Simulation summary

Calculations on the reaction O-H* + Ru(tmm)(CO)3 → O-Ru(CO)3(tmm·H)* (Ru(tmm)(CO)3 = tricarbonyl(trimethylenemethane)ruthenium) at a full inhibitor layer of butylphosphonic acid (bound by BuPO3H2 + OH* → PC4H10O3* + H2O; 3.4 per nm²), less one molecule per cell, on amorphous SiO2 with 4.1 OH per 100 Å² of surface (1.45 nm² surface unit cell) with optB88-vdW//r2SCAN+rVV10 (remark: not checked against measurements; one patch of a glass that a learned potential made; the slab has a lower form) yield a transition-state level, with the zero of energy at the separated reactants of 0.74 eV, an activation barrier from the adsorbed state of 1.69 eV, an inhibitor-induced shift in transition-state energy (inhibited minus uninhibited surface, each at its best site) of 0.84 eV and a reaction energy to the adsorbed products, relative to the separated reactants of -0.19 eV.

With ωB97M-V//r2SCAN+rVV10, we obtain for the reaction [C4H11O3P]* + Ru(tmm)(CO)3 → [C4H11O3P]Ru(tmm)(CO)2* + CO (Ru(tmm)(CO)3 = tricarbonyl(trimethylenemethane)ruthenium) at a full inhibitor layer of butylphosphonic acid (bound by BuPO3H2 + OH* → PC4H10O3* + H2O; 3.3 per nm²) on amorphous HfO2 with 6.7 OH per 100 Å² of surface (1.19 nm² surface unit cell) (remark: not checked against measurements; one patch of a glass that a learned potential made) a transition-state level, with the zero of energy at the separated reactants of 1.54 eV, an activation barrier from the adsorbed state of 2.18 eV, a reaction energy to the adsorbed products, relative to the separated reactants of 1.04 eV and an energy of the separated products relative to the separated reactants of 1.19 eV.